{"formula": "Janus SnSeS", "sg": "P3m1", "case": "at 600 K", "xc": "r2SCAN+rVV10", "median group velocity of heat-carrying phonons along the direction of highest thermal conductivity [km s⁻¹]": 2.4, "τ_median of heat carriers along the axis of largest κ [ps]": 6.5}
{"formula": "bismuth scandium sulfide (Bi3ScS6)", "sg": "P21/m", "case": "at a temperature of 300 K", "xc": "r2SCAN+rVV10", "median group velocity of heat-carrying phonons along the direction of highest thermal conductivity [km s⁻¹]": 1.2, "τ_median of heat carriers along the axis of largest κ [ps]": 2.7}
{"formula": "scandium germanide (ScGe2)", "sg": "Cmcm", "case": "at a temperature of 600 K", "xc": "DFT (r2SCAN)", "median heat-carrier speed in the least thermally conductive direction [km s⁻¹]": 2.5, "median relaxation time of heat-carrying phonons along the lowest-κ direction [ps]": 11}
{"formula": "Mg2In2SeS4", "sg": "P-3m1", "case": "at a temperature of 300 K", "xc": "r2SCAN+rVV10", "median group velocity of heat-carrying phonons along the direction of highest thermal conductivity [km s⁻¹]": 1.7, "τ_median of heat carriers along the axis of largest κ [ps]": 20}
{"formula": "lanthanum scandium selenide (LaScSe3)", "sg": "Pnma", "case": "at a temperature of 300 K", "xc": "r2SCAN+rVV10", "median heat-carrier speed in the least thermally conductive direction [km s⁻¹]": 1.8, "median relaxation time of heat-carrying phonons along the lowest-κ direction [ps]": 6.0}
{"formula": "BaMoSbO6", "sg": "P312", "case": "at 600 K", "xc": "r2SCAN+U", "median heat-carrier speed in the least thermally conductive direction [km s⁻¹]": 1.7, "median relaxation time of heat-carrying phonons along the lowest-κ direction [ps]": 4.3}
{"formula": "BaCu3O4", "sg": "Cmmm", "case": "at 300 K", "xc": "DFT (r2SCAN)", "median heat-carrier speed in the least thermally conductive direction [km s⁻¹]": 1.7, "median relaxation time of heat-carrying phonons along the lowest-κ direction [ps]": 9.8}
{"formula": "MoOF3", "sg": "Cm", "case": "at a temperature of 300 K", "xc": "r2SCAN+U+rVV10", "median heat-carrier speed in the least thermally conductive direction [km s⁻¹]": 1.5, "median relaxation time of heat-carrying phonons along the lowest-κ direction [ps]": 5.3}